α-alumina (space group R-3c), Ge-for-Al substitution (GeAl), charge 0, spin 1/2, about C3 symmetry, nucleus: Al with 6 O at 1.86 to 1.97 Å, 2.75 Å from the atom with the most spin | HSE (remark: this charge is never the stable one) | ²⁷Al quadrupolar coupling constant: 2.35 MHz | asymmetry parameter η: 0.00 | Voronoi spin population of the atom: -0.001 electrons | p-projected spin magnetization within the atom's PAW sphere: -0.001 electrons
amorphous SiO2 network, one Cl2 molecule, at one cell's bottleneck, in a ring of 9 Si and 9 O atoms, centred 2.46 Å from the nearest atom of the undisturbed glass, closest contact Cl to O 2.85 Å | transition-state theory on r2SCAN+rVV10 (remark: not checked against measurements; a learned potential made the glass; uncertain by an order of magnitude or more; a real film may be far more permeable) | decadic logarithm of the gas permeability coefficient in mol·m⁻¹·s⁻¹·Pa⁻¹ for that cell at infinite dilution and 200 °C: -17.9 | decadic logarithm of the gas permeability coefficient in mol·m⁻¹·s⁻¹·Pa⁻¹ for that cell at infinite dilution and 400 °C: -17.1 | decadic logarithm of the gas permeability coefficient in mol·m⁻¹·s⁻¹·Pa⁻¹ for that cell at infinite dilution and 900 °C: -16.2
SiGe (F-43m) with Ga on 3.7% of the Ge sites (8.7×10²⁰ cm⁻³), ordered alloy, periodic array of neutral dopants, at the undoped r2SCAN lattice, no spin-orbit coupling | TASK on r2SCAN geometries (remark: the same calculation in HSE06 missed its lab check) | computed band-gap change ΔE_g for jellium hole doping of the pure host to the same carrier concentration: 0.021 eV | optical effective mass m*_opt of the dopant-free host with as many holes and a uniform neutralizing background: 0.302 m₀ | unscreened free-carrier plasma energy of the dopant-free host under p-type jellium doping to the same carrier concentration: 1.99 eV
reaction of Si(NH2)3-NHSiF3 (SiN cluster model) with liquid water to break the Si-N bond, 3 further explicit waters, in pure water, associative path | PBE0-D3(BJ)/SMD//B3LYP-D4 (remark: this method missed its lab check; the change with temperature is unreliable; probably overstates the barrier, as another protonated group would leave first; ωB97M-V's Si-N barriers are far below those from measured etch rates) | log10 of the per-bond transition state theory rate in s⁻¹ at 80 °C in pure H2O: -0.7 | log10 of the per-bond transition state theory rate in s⁻¹ at 160 °C in pure H2O: 0.8
β-Si3N4(0001) with 6.0 F and 6.0 NH per nm², O atom (in C4H12HfO4; bonded to C and Hf; one of 2 alike) of reacted Hf(OMe)4 (turned into C4H12FHfO4 (with F from the slab, on Si)), coverage 0.67 per nm² | r2SCAN on r2SCAN+rVV10 geometries (remark: other products may be lower) | ground-state Bader charge of O: -1.23 e | Bader charge on O in the core-hole state, including the charge of the hole: -0.70 e | adsorbate Bader electron gain in the core-hole state (overstates charge transfer): 0.11 | highest minus lowest initial-state O 1s core-level shift (CLS) among like atoms: 0.08 eV
anatase TiO2 (space group I41/amd), interstitial Si, with the pure elements as reservoirs | rev-vdW-DF2 with HSE06 band edges (remark: a lower state may be missing; not checked against measurements) | defect formation enthalpy with the Fermi energy at midgap: -6.74 eV | thermodynamically stable charge state at E_F = E_VBM + E_g/2: 4 e
CHF3 on AlN(0001) where each top Al atom carries either NH2 (three in four) or NH3 (one in four), coverage 1.00 per nm², intact | HSE06-D3//r2SCAN+rVV10 (remark: not checked against measurements; the slab has an unscreened polarization field) | adsorption energy, defined as E(adsorbate/surface) − E(surface) − E(free adsorbate): -0.22 eV
C atom occupying a grain-boundary interstice in hcp Ru, asymmetric 64° boundary, (8 -9 1 12)/(3 2 -5 -18), site ranked 101 of 106 from the most stable by a learned potential, 0.8 solute atoms per nm² | RPBE (remark: not checked against measurements) | segregation energy vs. lowest-energy bulk site in Ru (E_seg < 0: bound): 0.72 eV
amorphous form of InGaZnO4, In atom (with a share of the trapped electrons; neighbours O at 2.04, 2.12, 2.16, 2.29 and 2.52 Å; nearest metal In at 2.85 Å; 4.98 Å from the defect) at interstitial H (charge -1; as a hydroxyl; nearest metals Ga at 2.7 Å, In at 2.8 Å, In at 2.8 Å, Zn at 2.9 Å and In at 2.9 Å) | r²SCAN (remark: not checked against measurements; a learned potential made the glass; it may ionize in a larger cell; metals trap two of the electrons, and in HSE06 such forms are almost never as stable as charge +1; without the cell's charged background, about 0.2 eV higher per unit of positive charge; with the core hole its sign may differ) | initial-state chemical shift of the In 1s binding energy from its mean in the defect-free film: -0.19 eV | ΔE_B(In 1s, initial state) with respect to the same site in the defect-free cell: -0.19 eV
Ta on Mo's site in free-standing monolayer MoS2 (2H) under 2% biaxial tension | HSE (remark: such sites, shapes and spins missed their lab check) | total spin magnetisation (q = +1): 0.0 μ_B | distance from Ta to the nearest S atom, charge state q = +1: 2.45 Å | Bader charge on Ta (q = +1): 1.93 e | total spin magnetisation (q = 0): 1 μ_B | distance from Ta to the nearest S atom, charge state q = 0: 2.45 Å | Bader charge on Ta (q = 0): 1.92 e
Ca3Ir4Ge4 (space group I-43m), r2SCAN structure | LAK | areal ballistic conductance for transport normal to the (001) plane: 0.245 ×10¹⁵ S/m² | areal ballistic conductance for transport normal to the (110) plane: 0.247 ×10¹⁵ S/m² | areal ballistic conductance for transport normal to the (111) plane: 0.249 ×10¹⁵ S/m²
gadolinium-doped tetragonal HfO2 (space group P42/nmc) with Gd on 6.25% of its cation sites and compensating vacancies on 1.56% of its O sites, clamped to the polar phase's (111) plane at -2% biaxial strain, in its own lowest orientation, one quasi-random Hf30Gd2O63 cell | GGA-PBEsol (remark: not checked against measurements; the tetragonal cell is distorted, and is tetragonal only on average) | average ion-clamped dielectric constant ε_∞: 5.00
tantalum disilicide (space group P6222), randomly distributed Ta_Si substitutional defects, 12.2 per 100 lattice sites, or 18% of the Si sites, atoms at rest, averaged over directions | LDA + Kubo-Greenwood on PBEsol geometries (remark: not checked against measurements) | residual resistivity ρ_0: 194 μΩ·cm | residual resistivity per unit defect concentration: 16 μΩ cm per % of sites
gas-phase ion-pair formation e⁻ + ZrCl2(OMe) → ZrCl2⁻ + OCH3⁺ (rearranged) + e⁻ | ωB97M-V//ωB97X-D3(BJ) (remark: not checked against measurements) | 0 K thermochemical limit for the reaction: 10.85 eV
boron phosphide (space group F-43m), γ-line for a rigid shift of 1/2[1-10] on the (111) plane, in the shuffle set | LDA on r2SCAN geometries (remark: not checked against measurements) | unstable stacking-fault energy, also relaxed sideways: 3364 mJ/m²
gas-phase reaction AlI3 + H2S → AlI2(SH) + HI | PBE0-D3(BJ) (remark: not checked against measurements) | molar enthalpy of reaction, Δ_rH_m, at 298 K: 32.1 kJ mol⁻¹ | ΔS_rxn at 298 K and 1 bar: 9 J/(mol K)
Li and Zr co-doped wurtzite GaN (2.08% and 4.17% of cation sites, respectively), stress-free, one quasi-random Ga45Zr2LiN48 cell, lowest unconstrained path found for polarization reversal in 48 formula units | HSE06 on r2SCAN+rVV10 geometries | computed band gap E_g (at the transition state): 2.82 eV
F occupying the oxygen site in a-In2O3, charge -1, as a fluoride ion, with two electrons trapped near it, with F bonded to In at 2.21 Å, In at 2.22 Å | r²SCAN (remark: a learned potential made the glass; in a larger cell the conduction band may take its electrons) | highest harmonic vibrational frequency of the defect atoms (host fixed): 350 cm⁻¹ | Bader charge on that F atom: -0.82 e
decomposition of adsorbed Al(CH3CH(CH2)CH3)(Me-amd) to adsorbed Al(Me-amd) and adsorbed CH3CH(CH2)CH3 on the Al/Ir-terminated (110) surface of IrAl, Me-amd: N,N'-dimethylacetamidinate | optB88-vdW//rev-vdW-DF2 (remark: this method puts whole depositions too far uphill) | reaction energy E_rxn, non-interacting separate adsorbates: 0.03 eV
SiBr2I2 adsorbed on C49 TiSi2(021) with Si termination (a < c < b setting) | r2SCAN+rVV10//rev-vdW-DF2 (remark: the same calculation in rev-vdW-DF2 missed its lab check on binding energies; some starts fell apart, so it may be short-lived) | harmonic free energy of adsorption at 10 Pa and 200 °C: 0.82 eV | harmonic free energy of adsorption at 10 Pa and 300 °C: 1.09 eV | harmonic free energy of adsorption at 10 Pa and 400 °C: 1.36 eV
reaction tmeda* → CH3N(CH3)CH2CHN(CH3)CH3* + H* on Al/Co-terminated CoAl(110), tmeda: tetramethylethylenediamine | harmonic transition-state theory on rev-vdW-DF2 (remark: this method missed its lab check on barriers; the barrier may be too low, as DFT didn't follow the whole path) | base-10 logarithm of the forward reaction rate constant in s⁻¹ at 200 °C: 8.5 | base-10 logarithm of the forward reaction rate constant in s⁻¹ at 300 °C: 9.4 | base-10 logarithm of the forward reaction rate constant in s⁻¹ at 400 °C: 10.0 | log10 of the backward rate constant in site⁻¹ s⁻¹ at 300 °C and unit coverages: 3.2 | base-10 logarithm of the reactive sticking coefficient at 300 °C: 0.0
cubic yttrium oxide, N-for-O substitution (NO), charge +2, spin 1/2, about C1 symmetry, nucleus: Y with 5 O at 2.20 to 2.27 Å and 1 N at 2.30 Å, 2.3 Å from the atom with the most spin | DD-PBE0 on HSE06 geometries (remark: the isotropic part lacks core polarization) | isotropic hyperfine constant a of yttrium-89: 5.17 MHz | axial component b of the ⁸⁹Y hyperfine tensor (where A∥ = a + 2b): 0.29 MHz
reaction BBrI2(g) + e⁻ → BBrI⁺(g) + I(g) + 2e⁻ | CCSD(T)//ωB97X-D3(BJ) (remark: not checked against measurements) | 0 K thermochemical limit for the reaction: 10.23 eV
t-HfO2 (001) slab in vacuum (P42/nmc, 6 cation layers), indexed on a 3.6 × 3.6 × 5.2 Å cell, at -3% biaxial strain, bare | r2SCAN+rVV10 (remark: this method missed its lab check) | percentage change from bulk in the separation of cation layers 1 and 2 (labelled from the surface inwards, mean of upper and lower faces): 2.0 % | percentage change from bulk in the separation of cation layers 2 and 3 (labelled from the surface inwards, mean of upper and lower faces): 1.0 % | percentage change from bulk in the separation of cation layers 3 and 4 (labelled from the surface inwards, mean of upper and lower faces): 0.7 %
bare Si(100), with buckled dimers (p(2×2)), C atom (in C3H8N; bonded to 3 H and C) of the adsorbed product of the step Hf(NEtMe)4 → Hf(NEtMe)3* + NEtMe*, coverage 0.85 per nm² | r2SCAN+rVV10 (remark: the product may have lower forms) | C–H bond length: 1.09 Å | C–C bond length: 1.52 Å | height relative to the topmost heavy atom of the surface before adsorption: 2.6 Å
rearrangement of Ti(NH3)I4* into Ti(NH2)(HI)I3* on the N/Ti termination of TiN(100) | RPBE//rev-vdW-DF2 (remark: further bonds break past the saddle; the top lies below the separated reactants or products) | activation energy (E_a) relative to the adsorbed reactant state: 1.32 eV
reaction Si2* → 2 Si* on NbSi2(10-12) | non-spin-polarized r2SCAN+rVV10//rev-vdW-DF2 (remark: the same calculation in rev-vdW-DF2 missed its lab check; these minima needn't be the lowest) | activation barrier of the forward step, referenced to the local minimum just before the saddle point: 0.373 eV | activation energy for the back reaction from the local minimum just after the saddle point: 0.243 eV
free-standing (011) slab of monoclinic (P21/c) Hf0.5Zr0.5O2 with 8 cation layers, Hf and Zr in alternate planes, at +3% biaxial strain, bare | HSE06 on r2SCAN+rVV10 geometries (remark: this method missed its lab check; the k-mesh can miss a band edge) | bulk-based ionization potential (IP) of the surface with higher E_vac: 6.90 eV | IP (bulk VBM, lower-vacuum-level side): 6.84 eV
the gas-phase reaction Al(CH3)3 + cyclo[OSiH2OSiH2OSiH2OSiH2] → Al(OSiH2OSiH2OSiH2OSiH2CH3)(CH3)2, second reactant: a molecular model of a siloxane ring of four Si; surface modeled: silica | ωB97X-D3(BJ) | singlet TS entropy relative to isolated reactants (T = 298 K, p = 1 bar): -211.9 J/(mol K) | ΔE_ZPE (singlet TS minus separated reactants): 11.7 kJ mol⁻¹
amorphous multicomponent oxide with In, Ga and Zn cations in a mole ratio of 2:1:1, O atom (bonded to 3 In and 1 Ga; 3.79 Å from the defect) at an O vacancy holding two H (charge +2; as one H on metal and a hydroxyl; the missing O was bonded to 3 In and 1 Zn; nearest metals Zn at 1.8 Å, In at 2.1 Å, In at 2.4 Å, In at 2.4 Å and Ga at 3.8 Å) | r²SCAN (remark: not checked against measurements; a learned potential made the glass; without the cell's charged background, about 0.2 eV higher per unit of positive charge; with the core hole its sign may differ) | initial-state chemical shift of the O 1s binding energy from its mean in the defect-free film: -0.10 eV | ΔE_B(O 1s, initial state) with respect to the same site in the defect-free cell: 0.12 eV
MoI4 on tetragonal MoSi2(112) with Si termination | detailed balance with unit sticking on optB88-vdW//rev-vdW-DF2 (remark: the same calculation in rev-vdW-DF2 missed its lab check on binding energies; some starts fell apart, so it may be short-lived) | log10 k_des(200 °C) in s⁻¹: -17.0 | log10 k_des(300 °C) in s⁻¹: -10.9 | log10 k_des(400 °C) in s⁻¹: -6.6
gaseous CBr2I, name: dibromoiodomethyl radical | ωB97M-V without VV10//ωB97X-D3(BJ) | permanent electric dipole moment: 0.34 D